DFT results

Cs2BaHgF6 [Fm-3m] was studied in DFT-HSE06, where its calculated energy band gap equals 5.17 eV.

Within DFT-r2SCAN, tetragonal YTaRu2 [P4/mmm] is found to have a main component Vzz of the EFG tensor at Y of -3.05 ×10²¹ V/m², an Y quadrupolar asymmetry parameter ηQ of 0.00, a main component Vzz of the EFG tensor at Ta of -1.95 ×10²¹ V/m², a Ta quadrupolar asymmetry parameter ηQ of 0.00, an absolute value of the nuclear quadrupole coupling constant of tantalum of 149 MHz and a highest ν_NQR(Ta) of 32.0 MHz.

Within DFT-r2SCAN, cubic BaMg2 [Fd-3m] is found to have a spectral reflectance R(λ) at 450 nm of 55 %, a spectral reflectance R(λ) at 550 nm of 62 %, a spectral reflectance R(λ) at 633 nm of 70 % and a spectral reflectance R(λ) at 650 nm of 71 %.

orthorhombic NiPd3Cu2 [Cmmm] was studied in DFT-r2SCAN, where its ρλ figure of merit along the worst transport axis equals 17.1 ×10⁻¹⁶ Ω m² and its transport spin polarization Pt equals 57 %.

trigonal ordered Ge0.125Si0.875O2 [P3121] was studied in GW (G0W0@r2SCAN), where its quasiparticle weight at the valence band maximum equals 0.82, its quasiparticle weight at the conduction band minimum equals 0.87 and its calculated Eg (with SOC) equals 9.26 eV.

monoclinic TaPd2Pt4 [C2/m] was studied in DFT-r2SCAN, where its bulk elastic modulus equals 252 GPa.

monoclinic Tl2AgBiF6 [C2/m] was studied in DFT-r2SCAN, where its hole effective mass at 2° from the a* axis equals 0.69 m0, its effective mass of holes at 2° to the c-axis equals 1.9 m0 and its effective mass of holes in the b direction equals 2.3 m0.

cubic VWMoCr [F-43m] was studied in DFT-r2SCAN, where its elastic tensor component C11 equals 378 GPa, its elastic tensor component C12 equals 90.2 GPa and its elastic tensor component C44 equals 80.8 GPa.

triclinic ScPSe2S2 [P-1] was studied in r2SCAN+rVV10, where its elastic tensor component C11 equals 92.1 GPa, its elastic tensor component C12 equals 13.0 GPa, its elastic tensor component C13 equals 15.2 GPa, its elastic tensor component C22 equals 75.9 GPa, its elastic tensor component C23 equals 10.1 GPa and its elastic tensor component C33 equals 28.7 GPa.

Within DFT-r2SCAN, Sc4TaRu5 [P4/mmm] is found to have a scandium 3d density of states at the Fermi energy per eV per scandium atom of 0.38, a tantalum 5d density of states at the Fermi energy per eV per tantalum atom of 0.25 and a ruthenium 4d density of states at the Fermi energy per eV per ruthenium atom of 0.37.

monoclinic Ca2PdP [P21/m] was studied in DFT-r2SCAN, where its ε″ (interband, 0.5 eV) equals 12, its ε″ (interband, 0.75 eV) equals 3.1, its ε″ (interband, 1 eV) equals 4.1, its ε″ (interband, 1.25 eV) equals 8.9, its ε″ (interband, 1.5 eV) equals 10 and its ε″ (interband, 2 eV) equals 12.

Within DFT-r2SCAN, Ti4ZnC3 [P63/mmc] is found to have an occupation n_3d per Ti atom of 2.8, a Ti 3d-band center vs. EF (occupied states) of -2.68 eV, an occupation n_3d per Zn atom of 10, a Zn 3d-band center vs. EF (occupied states) of -6.79 eV, an occupation n_2p per C atom of 3.4 and a C 2p-band center vs. EF (occupied states) of -3.27 eV.